DFT results

According to r2SCAN+rVV10//rev-vdW-DF2, the step in which adsorbed CH3 and adsorbed O react to give adsorbed CH2 and adsorbed OH on W(110) (remark: not checked against measurements) has a reaction energy for separately adsorbed reactants and products of 0.89 eV.
According to optB88-vdW//rev-vdW-DF2, the reaction RuCl2(CO)3* + B* → RuCl(CO)3* + BCl* on Ru(0001) (remark: this method puts whole depositions too far uphill) has a reaction energy for separately adsorbed reactants and products of -0.51 eV.
At the r2SCAN+rVV10//rev-vdW-DF2 level, the surface reaction CCHCC_ads → CHC_ads + C2_ads over Mo(110) (remark: not checked against measurements) shows a reaction energy for separately adsorbed reactants and products of -1.19 eV.
According to rev-vdW-DF2//r2SCAN+rVV10, the reaction [C4H10O3P]* + Ru(chd)(CO)3 → [C4H10O3P]Ru(chd)(CO)2* + CO (Ru(chd)(CO)3 = tricarbonyl(1,3-cyclohexadiene)ruthenium) at a full inhibitor layer of butylphosphonic acid (bound by BuPO3H2 + OH* → PC4H10O3* + H2O; 3.4 per nm²) on amorphous SiO2 with 4.1 OH per 100 Å² of surface (1.45 nm² supercell) (remark: not checked against measurements; one patch of a glass that a learned potential made; the slab has a lower form) has a ΔE_rxn (separated reactants → adsorbed products) of 0.95 eV and a reaction energy between isolated reactants and isolated products of 1.14 eV.
According to optB88-vdW//r2SCAN+rVV10, the reaction Ru(dmbd)(CO)2* + H2 → RuH(CO)2(dmbd·H)* on amorphous Si3N4 with 4.3 NH2 and 4.3 NH per nm², carrying the product of Ru(dmbd)(CO)3 → Ru(dmbd)(CO)2* + CO (1.16 nm² supercell) (remark: not checked against measurements; its edge-sharing tetrahedra may be unusually reactive; one patch of a glass that a learned potential made; the slab has a lower form) has a ΔE_rxn (separated reactants → adsorbed products) of 0.17 eV.
At the optB88-vdW//rev-vdW-DF2 level, the reaction Mo(C6H6)(NH2)* → Mo(NH2)* + C6H6* on Mo/N-terminated β-Mo2N(001) (remark: this method puts whole depositions too far uphill) shows a reaction energy for separately adsorbed reactants and products of -0.33 eV.